DFT results

crystal  symmetry  functional  wavelength (dip in reflectance) [nm]  reflectance (dip in reflectance) [%]
Ti3C2Bi  P63/mmc, No. 194  r²SCAN  520  41
Sc6N5  C2/m, No. 12  r²SCAN  510  21
CaMgNi2In4  Amm2  r²SCAN  640  52
Y4MgAl12  Im-3m, No. 229  r²SCAN  610  63
TiBi  P4/nmm, No. 129  r²SCAN+rVV10  520  45
AgCuS4  P2/c, No. 13  r²SCAN  520  14
TbNiC2  Amm2  r²SCAN  440  33
LaPd10Cu2  Fmmm  r²SCAN  460  52